Calculated properties

## AlN(0001) surface with hydrogen adatoms, neutral Sc atom on Al's site, H on three top atoms in four, 1.00 nm² cell
r2SCAN+rVV10 results
remark: includes a rearrangement of the surface
Bader charge of the Sc atom (in the top atomic layer (a covered site)): 1.96 e
Bader charge of the Sc atom (in the top atomic layer (a threefold site)): 1.94 e
Bader charge of Sc in the second subsurface layer: 1.88 e
Bader charge of Sc in layer 5: 1.89 e

## ScF3(100) at its fivefold site, top Sc atom (originally bonded to 5 F) carrying 2 OH (the surface has 2 F fewer), 1.62 nm² cell
r2SCAN+rVV10 results
remark: includes a rearrangement of the surface
Bader charge on Sc: 2.25 e
summed ligand Bader charge: -1.33 e
outward movement of the Sc atom: 0.02 Å
d_min(Sc–surface): 2.01 Å
number of bonds anchoring the scandium atom to the surface that remain: 4